| formula | system | theory | remark | result |
|---|---|---|---|---|
| the aqueous equilibrium [Zr(OH)2(H2O)6]²⁺ + HF ⇌ [ZrF(OH)(H2O)6]²⁺ + H2O | - | ωB97M-V/C-PCM//B3LYP-D4 with no outer waters | not checked against measurements, and ωB97M-V/SMD's mean absolute error on binding constants is 8.1 log units | log_10 K (25 °C) 9.5 |
| the aqueous equilibrium [VO2(OH)2]⁻ + C6H6O2 ⇌ [VO2(C6H5O2)(OH)]⁻ + H2O | ligand, in any protonation state: catecholate | ωB97M-V/SMD//B3LYP-D4 with 12 explicit outer waters | not checked against measurements, and ωB97M-V/SMD's mean absolute error on binding constants is 1.8 log units | log_10 K (25 °C) -0.9; standard-state reaction Gibbs free energy (25 °C) 5.3 kJ/mol |
| aqueous ligand substitution [RuF3(OH)(H2O)2] + HF → [RuF4(H2O)2] + H2O | - | PBE0-D3(BJ)/SMD//B3LYP-D4 with no outer waters | not checked against measurements, and ωB97M-V/SMD's mean absolute error on binding constants is 8.1 log units | log_10 K (25 °C) 0.8 |
| [SiF$_3$(OH)$_3$]²⁻(aq) + HF(aq) ⇌ [SiF$_4$(OH)$_2$]²⁻(aq) + H$_2$O | - | PBE0-D3(BJ)/SMD//B3LYP-D4 with 12 explicit outer waters | not checked against measurements, and ωB97M-V/SMD's mean absolute error on binding constants is 1.8 log units | log_10 K (25 °C) 6.4 |
| aqueous ligand substitution [TiOCl$_2$(H$_2$O)$_3$] + H⁺ + Cl⁻ → [TiCl$_3$(OH)(H$_2$O)$_2$] + H$_2$O | - | ωB97M-V/C-PCM//B3LYP-D4 with no outer waters and a literature proton hydration energy | not checked against measurements, and ωB97M-V/SMD's mean absolute error on binding constants is 8.1 log units; a structure keeps a stray imaginary mode | log_10 K (25 °C) -1.4 |
| aqueous complexation equilibrium SbCl(OH)$_3$⁻ + H⁺ + Cl⁻ = SbCl$_2$(OH)$_2$⁻ + H$_2$O | - | ωB97M-V/C-PCM//B3LYP-D4 with no outer waters and a literature proton hydration energy | not checked against measurements, and ωB97M-V/SMD's mean absolute error on binding constants is 8.1 log units | log_10 K (25 °C) 4.9 |
| ligand substitution in aqueous medium ([Ti(OH)$_4$(H$_2$O)$_2$] + H⁺ + C$_2$F$_3$O$_2$⁻ ⇄ [TiO(C$_2$F$_3$O$_2$)(OH)(H$_2$O)$_3$] + H$_2$O) | ligand, in any protonation state: trifluoroacetate | r²SCAN-D4/SMD//B3LYP-D4 with no outer waters and a literature proton hydration energy | not checked against measurements, and ωB97M-V/SMD's mean absolute error on binding constants is 8.1 log units | log_10 K (25 °C) 3.9 |
| formation of [SnCl$_2$(OH)$_4$]²⁻ from [SnCl(OH)$_5$]²⁻, Cl⁻ and H⁺ in aqueous solution with release of H$_2$O | - | DLPNO-CCSD(T)/CBS//B3LYP-D4 plus ωB97M-V/SMD solvation with no outer waters and a literature proton hydration energy | not checked against measurements, and ωB97M-V/SMD's mean absolute error on binding constants is 8.1 log units | log_10 K (25 °C) 15.0 |
| complexation of aqueous TaO(OH)$_3$(H$_2$O)$_2$ by C$_4$H$_4$O$_4$ to form Ta(C$_4$H$_2$O$_4$)(OH)$_3$(H$_2$O) plus 2 H$_2$O | ligand, in any protonation state: maleate | PBE0-D3(BJ)/SMD//B3LYP-D4 with no outer waters | not checked against measurements, and ωB97M-V/SMD's mean absolute error on binding constants is 8.1 log units | log_10 K (25 °C) 7.4 |
| complexation of aqueous Ti(OH)$_4$(H$_2$O)$_2$ by C$_6$H$_5$NO$_2$ to form Ti(C$_6$H$_4$NO$_2$)(OH)$_3$(H$_2$O) plus 2 H$_2$O | ligand, in any protonation state: picolinate | r²SCAN-D4/SMD//B3LYP-D4 with no outer waters | not checked against measurements, and ωB97M-V/SMD's mean absolute error on binding constants is 8.1 log units | log_10 K (25 °C) 8.9 |
| aqueous equilibrium [GeCl3(OH)2]⁻ + Cl⁻ + H⁺ ⇌ [GeCl4(OH)(H2O)]⁻ | - | ωB97M-V/C-PCM//B3LYP-D4 with no outer waters and a literature proton hydration energy | not checked against measurements, and ωB97M-V/SMD's mean absolute error on binding constants is 8.1 log units | log_10 K (25 °C) -6.5 |
| [VO(O$_2$)(H$_2$O)$_4$]⁺(aq) + H$_2$O$_2$(aq) ⇌ [VO(H$_2$O$_2$)(O$_2$)(H$_2$O)$_3$]⁺(aq) + H$_2$O | ligand, in any protonation state: peroxide | PBE0-D3(BJ)/SMD//B3LYP-D4 with no outer waters | not checked against measurements, and ωB97M-V/SMD's mean absolute error on binding constants is 8.1 log units | log_10 K (25 °C) -4.6 |
| aqueous equilibrium [MoO(O2)2(OH)]⁻ + H2O2 ⇌ [MoO(HO2)(O2)2(H2O)]⁻ | ligand, in any protonation state: peroxide | ωB97M-V/C-PCM//B3LYP-D4 with no outer waters | not checked against measurements, and ωB97M-V/SMD's mean absolute error on binding constants is 8.1 log units | log_10 K (25 °C) -0.2 |
| [TiO(OH)$_4$]²⁻(aq) + HF(aq) ⇌ [TiOF(OH)$_3$]²⁻(aq) + H$_2$O | - | PBE0-D3(BJ)/SMD//B3LYP-D4 with 12 explicit outer waters | not checked against measurements, and ωB97M-V/SMD's mean absolute error on binding constants is 1.8 log units | log_10 K (25 °C) 8.5 |
| aqueous ligand substitution [VO$_2$(OH)$_2$]⁻ + C$_2$H$_2$O$_4$ → [VO$_2$(C$_2$O$_4$)(H$_2$O)]⁻ + H$_2$O | ligand, in any protonation state: oxalate | ωB97M-V/SMD//B3LYP-D4 with 12 explicit outer waters plus a DLPNO-CCSD(T) correction found without them | not checked against measurements, and ωB97M-V/SMD's mean absolute error on binding constants is 1.8 log units; a large T1 diagnostic | log_10 K (25 °C) 10.5 |
| formation of [MoO$_2$(O$_2$)(H$_2$O)$_2$] and H$_2$O from [MoO$_2$(OH)$_2$(H$_2$O)] and H$_2$O$_2$ in aqueous solution | ligand, in any protonation state: peroxide | r²SCAN-D4/SMD//B3LYP-D4 with 12 explicit outer waters | not checked against measurements, and ωB97M-V/SMD's mean absolute error on binding constants is 1.8 log units | log_10 K (25 °C) 7.5 |